r²SCAN+rVV10 gives (cyclopentadienyl)tris(dimethylamido)hafnium adsorbed on hydroxylated monoclinic HfO2(-111) surface with 2.3 terminal and 2.3 bridging OH groups per nm² (1.31 nm² cell) a shift in the slab cell's dipole moment caused by adsorption (positive end towards vacuum counted as positive) of 0.73 e Å, a zero-point vibrational energy correction to E_ads of 0.16 eV and an entropy of adsorption in the harmonic approximation at 250 °C and 1 bar of -271 J/(mol K).

r²SCAN+rVV10 gives H2 adsorbed on TiN(111), with a full layer of O in the places of the next N, and H on one O in three, carrying the product of O-H* + Ru(EtCp)2 → O-Ru(EtCp)* + EtCpH (0.93 nm² cell) (remark: the precursor's own reaction is doubtful; the reference surface relaxed to a lower form) a shift in the slab cell's dipole moment caused by adsorption (positive end towards vacuum counted as positive) of -0.02 e Å, a Δφ on adsorption of 0.04 eV, a zero-point vibrational energy correction to E_ads of 0.06 eV and an entropy of adsorption in the harmonic approximation at 250 °C and 1 bar of -69 J/(mol K).